Computed values

SiH₃SiH₂ adsorbed on Cl-precovered (9.2 nm⁻²) Si-terminated TaSi₂(101̄2), A = 1.53 nm² by rev-vdW-DF2 (remark: this method missed its lab check on clean surfaces; the surface itself rearranges; the layer rearranges into a higher form than its reference, and a lower one may exist; the layer has a lower arrangement that the search missed; may include a further rebuilding of the surface; the layer is metastable) => formation energy ΔEf with respect to gaseous SiH₄ and H₂ 0.61 eV
clean 2×1-reconstructed Si(001) surface, band of the Ge-H stretch of GeH bonded to Ge and two Si (one mode per cell) at the reacting site after the step Ge2H6(g) → Ge2H5* + H* (at the two atoms of one dimer (bare Ge and bare Ge)), simulation cell of 2.4 nm² by r2SCAN+rVV10 (remark: the product may have lower forms) => wave number (harmonic) 2064 1/cm, anharmonicity-corrected wavenumber (Morse model) 1983 1/cm, harmonic wavenumber ν̃ of the deuterated analogue (D instead of H) 1469 1/cm
SiO2 on Si0.5Ge0.5(001) strained to Si, Si dangling bond (backed by two Si and one Ge, a centre of the Pb family) with N in place of the Si near the interface, 0.9 Å into the Si0.5Ge0.5 from interface 1 by HSE (remark: one site in one model; not checked against measurements) => passivation reaction energy (negative if exothermic) exchanging atoms with N2 molecules and Si (Fermi level at mid-gap of Si0.5Ge0.5) -1.54 eV
diamond (carbon), pair made of substitutional boron and substitutional beryllium (B_C–Be_C), minimum-energy configuration at every charge state by r²SCAN => relaxation volume ΔV_rel of the 0 charge state 6.1 Å3, min. slope of formation energy vs. (001) biaxial tensile strain across orientational variants of the defect, charge 0 -345 meV/%, maximum dE_f/dε over defect orientations for biaxial tensile strain in the (001) plane, charge state 0 -285 meV/%, dE_f/dε for uniaxial stress ∥ [110] (ε > 0 in tension, q = 0, min. over orientations) -241 meV/%, dE_f/dε for uniaxial stress ∥ [110] (ε > 0 in tension, q = 0, max. over orientations) -99 meV/%
solid SnF₄ in I4/mmm, etch reaction SnF4(s) + CH3COOH(g) → SnF3(CH3COO)(g) + HF(g) by RPBE//r2SCAN+rVV10 (remark: only r2SCAN+rVV10 has a lab check's verdict) => net reaction energy per atom removed 0.16 eV
H loss from adsorbed SiH₂I₂ to give SiHI₂* and H* on the Co/Si termination of CoSi(100) in the presence of preadsorbed Si (13.7 atoms nm⁻²), A = 1.17 nm² by r2SCAN+rVV10//rev-vdW-DF2 (remark: not checked against measurements; the slab's lower magnetic state isn't used) => ΔEr (each adsorbed species calculated separately) -1.08 eV
H adsorbed as a single atom on IrAl(110) with Al/Ir termination and 2.9 PF₃ units per nm² preadsorbed, A = 1.02 nm² by r2SCAN+rVV10//rev-vdW-DF2 (remark: the same calculation in rev-vdW-DF2 missed its lab check on clean surfaces) => reaction energy of formation from gaseous H₂ -0.82 eV, adsorption energy penalty vs. the clean surface (positive = weaker binding) -0.09 eV
hydroxylated α-cristobalite SiO₂(101) (single silanols, 4.9 OH/nm²), reaction O-H* + O-Sn(NMe2)3* → (O)2Sn(NMe2)2* + HNMe2 (later ligand exchange; following O-H* + Sn(NMe2)4 → O-Sn(NMe2)3* + HNMe2; the grafted Sn is bonded to one O of the surface), simulation cell of area 1.63 nm² by rev-vdW-DF2//r2SCAN+rVV10 (remark: r2SCAN+rVV10 missed its lab check on barriers; a higher saddle may lie on the way; the saddle covers only a later part of the step) => activation energy 0.10 eV, overall energy barrier including desorption (largest rise from any state to a subsequent one) 0.23 eV
vacancy on a W site near the interface of amorphous HfO₂ on monolayer WSe₂, z = 3.2 Å into the ML WSe₂ from interface 1, site with 6 Se nearest neighbours by HSE06+D3(BJ) (remark: one site in one model; a metastable level; the carrier is trapped on other atoms nearby; the defect moves or rebonds away from this site; this method missed its lab check; includes rebonding) => vertical charge transition level (0 → -1, at the charge-0 geometry) above the valence band edge of monolayer WSe₂ 1.41 eV, Franck-Condon shift in the final state of the 0 → -1 charge transition 0.91 eV, vertical charge transition level (-1 → 0, at the charge--1 geometry) above the valence band edge of monolayer WSe₂ 0.17 eV, Franck-Condon shift in the final state of the -1 → 0 charge transition 0.33 eV, mass-weighted displacement ΔQ between charge states 0 and -1 18.6 amu^½ Å
B-doped GaP (F-43m, 7.7×10²⁰ cm⁻³, 3.12% of Ga sites substituted), neutral dopants on a regular lattice, r2SCAN cell of the dopant-free crystal, SOC off by HSE06 on r2SCAN geometries (remark: not checked against measurements) => number of free carriers per dopant atom in the host bands 0.00, theoretical host Eg without dopants 2.262 eV, energy separation of filled and empty bands in the doped crystal at the calculated k-points 2.228 eV
AlN (aluminium nitride), pair made of a substitutional calcium impurity at the aluminum site and a vacancy on the nitrogen sublattice (Ca_Al–V_N), total magnetic moment 1 μB for q = -1 and 0 μB for q = -2 by r²SCAN (remark: this method missed its lab check) => (−/2−) charge transition level above the VBM 4.71 eV, (−/2−) charge transition level below the CBM 0.20 eV
Au₂Ca in Imma, orthorhombic by HSE (remark: not checked against measurements) => ρ₀λ product along a (constant mean free path approximation) 12.2 ×10⁻¹⁶ Ω m², product of bulk resistivity and electron mean free path for current along b, with constant mean free path 20.7 ×10⁻¹⁶ Ω m², c-axis ρ₀λ figure of merit in the constant-mean-free-path approximation 14.8 ×10⁻¹⁶ Ω m², product of bulk resistivity and electron mean free path, averaged over current directions, with constant mean free path 15.2 ×10⁻¹⁶ Ω m²
polar orthorhombic (Pca21) HfO2 with Sr on 3.12% of the cation sites, compensating vacancies on 1.56% of the O sites and uncompensated vacancies on 1.56% of the O sites, stress-free, one quasi-random Hf31SrO62 cell, lowest unconstrained path found for polarization reversal in 32 formula units by r2SCAN+rVV10 => volume per cation site (TS) 32.99 Å3, theoretical band gap (at the transition state) 1.99 eV
hydrogen-occupied oxygen vacancy (one H) in a-In-Sn-Zn-O, metal atomic ratio In:Sn:Zn = 1:1:1, Sn-bound H in charge state 0, bond length 1.73 Å, min. H···O separation 2.56 Å by r²SCAN (remark: a learned potential made the glass) => Bader charge on H -0.39 e
clean (001) surface of anatase TiO₂ with 10.9 O nm⁻² exchanged for F at a ratio of 2 F per O, cell area 1.28 nm² by HSE06//r2SCAN+rVV10 (remark: a rebuilt layer, which a real surface needn't reach; the starting surface has a lower form) => modification-induced vacuum level shift, measured against the potential deep inside the slab 2.47 eV
gas-phase protolysis TiCpCl3 + HCOOH → Ti(HCOO)Cl3 + CpH by transition-state theory with Eckart tunneling on PW6B95-D3(BJ)//ωB97X-D3(BJ) (remark: the same calculation in ωB97M-V missed its lab check on rates) => log10 k at 100 °C (high-pressure limit, k in cm³ molecule⁻¹ s⁻¹) -34.0, log10 k at 200 °C (high-pressure limit, k in cm³ molecule⁻¹ s⁻¹) -30.2, log10 k at 300 °C (high-pressure limit, k in cm³ molecule⁻¹ s⁻¹) -27.6, log10 k at 400 °C (high-pressure limit, k in cm³ molecule⁻¹ s⁻¹) -25.8
OH adsorbed on fluorinated hexagonal La₂O₃(0001) with 15.0 F per nm², molecularly adsorbed at 0.83 per nm² by rev-vdW-DF2//r2SCAN+rVV10 (remark: not checked against measurements; one of several forms of this termination; the surface is metastable, as it has a lower form; a bond of the surface opens) => ΔE_ads (negative means binding) -1.70 eV
HfZrO₄ (hafnium zirconate) in Pc, monoclinic, pair made of a substitutional carbon impurity at the oxygen site and a substitutional tungsten impurity at the hafnium site (C_O–W_Hf), polar orthorhombic phase, Hf and Zr in alternate (001) planes, charge -1, spin 1/2, on the O site with 1 Hf and 2 Zr at a mean 2.11 Å, about C1 symmetry, nucleus: Zr with 7 O at 2.04 to 2.24 Å, 3.41 Å from the atom with the most spin by DD-PBE0 on HSE06 geometries (remark: hardly checked against measurements for such a metal; the isotropic part is numerically unsure by about 3 MHz; the isotropic part lacks core polarization) => isotropic hyperfine parameter a for zirconium-91 -14.0 MHz
extra N atom at an interstitial site near the SiO₂/Si₃N₄ interface, 1.1 Å into amorphous SiO₂ from interface 2, bonded to 1 N + 1 Si at charge +1 and to 3 Si at charge -3 by HSE (remark: one site in one model; the defect moves or rebonds away from this site; this method missed its lab check) => isotropic 17O hyperfine parameter at the most spin-polarized atom in charge state -2 -112.4 MHz
B-Nb2O5 in C2/c, vanadium (V, which isn't a vacancy) on Nb's site by r²SCAN (remark: this charge state isn't settled) => closest vanadium–oxygen distance, charge state +4 1.63 angstrom, displacement of V from the lattice site in charge state +4 0.40 angstrom, closest vanadium–oxygen distance, charge state +2 1.66 angstrom, displacement of V from the lattice site in charge state +2 0.16 angstrom
beta-carborundum, substitutional magnesium impurity at the carbon site (Mg_C), q = 0, Mg displaced into an interstitial–vacancy-like geometry, n_def = 1 × 10²⁰ cm⁻³ by HSE06 (partly with r2SCAN force constants) + T-matrix and Boltzmann transport (remark: the same calculation in r2SCAN missed its lab check; from a small supercell, whose images affect the defect strongly) => mode-averaged phonon-defect scattering rate at 2 THz with only the interatomic force constants (IFCs) perturbed 0.73 ns⁻¹, mode-averaged phonon-defect scattering rate at 3 THz with only the interatomic force constants (IFCs) perturbed 5.1 ns⁻¹, mode-averaged phonon-defect scattering rate at 4 THz with only the interatomic force constants (IFCs) perturbed 31 ns⁻¹, mode-averaged phonon-defect scattering rate at 6 THz with only the interatomic force constants (IFCs) perturbed 260 ns⁻¹, mode-averaged phonon-defect scattering rate at 8 THz with only the interatomic force constants (IFCs) perturbed 200 ns⁻¹, mode-averaged phonon-defect scattering rate at 12 THz with only the interatomic force constants (IFCs) perturbed 210 ns⁻¹
the gas-phase reaction MoOCl4 + Si(OCH3)(OSiH3)3 → Mo(OSi(OSiH3)3)(CH3O)Cl4, second reactant: a molecular model of a methoxy group; surface modeled: silica by transition-state theory with Eckart tunneling on ωB97M-V//ωB97X-D3(BJ) (ωB97X-V for some structures) (remark: not checked against measurements) => log10 k at 100 °C (high-pressure limit, k in cm³ molecule⁻¹ s⁻¹) -27.4, log10 k at 200 °C (high-pressure limit, k in cm³ molecule⁻¹ s⁻¹) -25.3, log10 k at 300 °C (high-pressure limit, k in cm³ molecule⁻¹ s⁻¹) -23.9, log10 k at 400 °C (high-pressure limit, k in cm³ molecule⁻¹ s⁻¹) -22.9
amorphous phase of In-Ga-Zn-O with 2:3:1 cation stoichiometry, O atom (bonded to 4 In; 2.75 Å from the defect) at an O vacancy holding one H (charge +1; as H on metal; the missing O was bonded to 1 In and 2 Ga; nearest metals Ga at 1.6 Å, In at 2.5 Å, Ga at 2.8 Å, Ga at 2.8 Å and In at 3.2 Å) by r²SCAN (remark: not checked against measurements; a learned potential made the glass; includes a lasting rearrangement of the glass; without the cell's charged background, about 0.2 eV higher per unit of positive charge; with the core hole its sign may differ) => initial-state oxygen 1s core-electron binding energy minus its mean value in the film without defects 0.39 eV, defect-induced initial-state shift in the O 1s binding energy of the same atom 0.02 eV
O/Mo(110) (2×1), 0.5 ML in threefold hollow sites, band of the symmetric Mo-N stretch of NH2 bonded to two Mo (one mode per cell) at the reacting site after the step NH3 → NH2* + H* (NH3 dissociates at a bond to H), simulation cell of 1.1 nm² by r2SCAN+rVV10 (remark: not checked against measurements; the product may have lower forms) => absolute IR intensity A per cell (E-field perpendicular to the surface) 1.1 km/mol
interstitial C defect in the near-interface region of a SiO₂/4H-SiC(11̄00) stack, 1.0 Å into the amorphous SiO2 from interface 2, bonded to 1 C + 1 O at charge +2, bonded to 1 C + 1 O + 1 Si at charge -2 by HISS (remark: one site in one model; a metastable level in HSE06; the same calculation in HSE06 missed its lab check) => position of the +2/+1 charge transition level relative to the valence-band maximum of 4H-SiC 0.53 eV
unpassivated (001) face of β-Mo₂N, ordered monolayer of the carboxylic acid C13H26O2 (R-COOH → RCOO* + ½ H2, R = dodecyl), grafting density 5.54 molecules/nm², 1 per simulation cell by r2SCAN+rVV10 on rev-vdW-DF2 geometries (remark: not checked against measurements; r2SCAN+rVV10's magnetism here may be an artefact) => WF of the uncoated surface 3.81 eV
(1̄11) facet of monoclinic HfO₂ hydroxylated to 2.3 terminal and 2.3 bridging OH sites per nm², band of the O-H stretch of OH bonded to Hf (one mode per cell) at the reacting site before the step O-H* + TaCl5 → O-TaCl4* + HCl, simulation cell of 1.3 nm² by r2SCAN+rVV10 => ⟨d⟩ of the stretching bonds 0.961 angstrom, Cartesian interatomic force constant along the bond 49.7 eV/Å²
near-interface Ga dangling bond with three N back-bonds at SiO₂ on both polar faces of Al₀.₂₅Ga₀.₇₅N, 0.6 Å into the Al0.25Ga0.75N from interface 1, the metal face, (0001), of Al0.25Ga0.75N against SiO2, total charge 0, reaction: among the atoms of Ga-H + H2O, a step that breaks Ga-H and O-H and forms Ga-O and H-H by r2SCAN + harmonic transition-state theory (remark: one path at one site in one model; a more direct path may be much lower; only H's modes are counted, with one too many at the saddle; no tunnelling; not checked against measurements) => kf,H/kf,D at 125 °C 1.3, kf,H/kf,D at 400 °C 1.1
16-formula-unit rock-salt MgO supercell with 2 Sc_Mg and 2 N_O, lowest arrangement found, stress-free, space group Fmmm, pseudocubic axes a ≤ b ≤ c, single domain at 0 K and fixed strain by GGA-PBEsol (remark: the same calculation in r2SCAN+rVV10 missed its lab check; r2SCAN+rVV10 misses the rise in permittivity seen in real (Be,Mg)O films) => mean static dielectric constant ε0 12.7, a-axis static dielectric constant 12.1, b-axis static dielectric constant 13.0, total (ionic + electronic) dielectric constant in the c direction 13.0
As DB (AsGaIn back-bonded) near Al₂O₃/In₀.₅Ga₀.₅As(001) with As termination, 1.4 Å into the In0.5Ga0.5As from interface 2, the lower As-terminated (001) face of In0.5Ga0.5As against Al2O3, total charge 0, reaction: among the atoms of As-H + HCl, a step that breaks As-H, As-H and Ga-As and forms As-As and H-H by HSE (remark: one path at one site in one model; not checked against measurements) => reaction energy 1.06 eV
reaction MoH2Cp2(g) + 2 SiH3CH3(g) → MoSi2(s) + CpH(g) + 7/2 C2H2(g) + 11/2 H2(g) by CCSD(T) with measured sublimation enthalpies and rev-vdW-DF2's formation energy of the solid => change in enthalpy on reaction, ΔH, at 298 K 6.08 eV
MgZnSe2 in P-4m2, Y on Mg's site, an ordered alloy by DD-RSH-CAM (remark: a charge may not be stable; the carriers may be the host's own; a further charge may be stable; this method missed its lab check) => q_max (stable charge states) 1 e